Computed values

At the vdW-DF2 level, S4 Se2 V2 Zr1 in #164 shows a magnetic moment of 0.23 Bohr magnetons per atom.